Calculated properties

Compound & Space group & Theory & Result \\
\hline
MnPtSe2 & P-3m1 & GGA-PBEsol & magnetic moment 0.00 μB/atom \\
Mg$_2$InAlO$_5$ & P6$_3$/mmc & MACE-MPA-0 (machine-learned potential) & elastic constant C44 51.30 GPa; Poisson's ratio (Hill average) 0.328; longitudinal speed of sound in a polycrystal 7.164 km/s; transverse speed of sound in a polycrystal 3.621 km/s; elastic Debye temperature 532.1 K \\